Computed values

crystal	system	method	remark	¹⁷O quadrupolar coupling constant C_Q [MHz]
glassy InGaZnO4	O atom (bonded to 1 In, 1 Ga and 1 Zn; 3.09 Å from the defect) at an O vacancy holding one H (charge +1; as H on metal; the missing O was bonded to 2 In and 2 Zn; nearest metals Zn at 1.9 Å, In at 2.0 Å, In at 2.4 Å, Zn at 2.5 Å and Zn at 3.8 Å)	HSE06 on r²SCAN geometries	such values missed their lab check; a learned potential made the glass	5.46